DFT results

* CuN3 (No. 141): HSE06 theoretical VBM–CBM gap 2.04 eV [expt.: CuN3 (I41/a): band gap = 4.17 eV]
* α-BaSn(PO4)2: HSE06 theoretical VBM–CBM gap 6.02 eV [expt.: optical gap = 3.65 eV (UV absorption edge, UV-Vis absorption)]
* KCaBi (P4/nmm): HSE06 theoretical VBM–CBM gap 1.38 eV
* BaP2 (P21/c): HSE06 theoretical VBM–CBM gap 1.15 eV
* SmIO5 (C2/c): HSE06 (remark: 4f levels left out) theoretical VBM–CBM gap 3.26 eV
* KLi2P (No. 191): HSE06 theoretical VBM–CBM gap 0.44 eV
* CuHg2InS4 (No. 121): HSE06 theoretical VBM–CBM gap 0.67 eV
* diamond-cubic Ge (No. 227): r²SCAN theoretical VBM–CBM gap 0.37 eV
* Gd3CuO6 (P-1): r²SCAN theoretical VBM–CBM gap 0.98 eV
* AlSiTe3 (No. 162): HSE06+D3 theoretical VBM–CBM gap 1.50 eV
* PrP5 (No. 11): r²SCAN (remark: 4f levels left out) theoretical VBM–CBM gap 0.16 eV
* Mg3Se2S (No. 164): HSE06 theoretical VBM–CBM gap 2.80 eV